| Formula | Space group | Case | Theory | Calculated band gap [eV] |
|---|---|---|---|---|
| manganese nitride (Mn$_2$N) | P6$_3$/mmc | under biaxial strain of +1.2% in the (0001) plane | HSE12s | 0.00 |
| LaTaSi | P4/nmm | on the lattice of LaZrSi | rev-vdW-DF2 | 0.00 |
| InGa$_7$Se$_6$S$_2$ | P3m1 | under 2 GPa | r2SCAN+D3(BJ) | 1.32 |
| Ca-Ga-Sn compound Ca$_2$GaSn | Amm2 | - | DFT-HSE06 | 0.00 |
| La-Ir-Ga compound LaIr$_2$Ga$_2$ | I4/mmm | - | DFT-HSE06 | 0.00 |
| Ni-Ag compound NiAg$_5$ | Cmmm | under biaxial strain of +1.5% in the (001) plane | LDA (VWN) | 0.00 |
| tin silicide (Sn$_3$Si$_2$) | Imm2 | -0.5% strain applied along the [010] axis | DFT-r2SCAN | 0.00 |
| InGa4P5 | R3m | - | mTASK | 2.16 |
| Ti-Ru compound TiRu$_2$ | P$\bar{6}$m2 | - | DFT-HSE06 | 0.00 |
| SrH$_2$PbO$_2$BrCl | Cm | - | HSE03 | 4.25 |
| lead germanide (Pb$_3$Ge$_5$) | Amm2 | +2.25% biaxial strain in (010), no Poisson relaxation | DFT-HSE06 | 0.00 |
| L21 TiFe$_2$Sn | - | +5.4% shear deformation between [001] and [110] | HISS | 1.80 |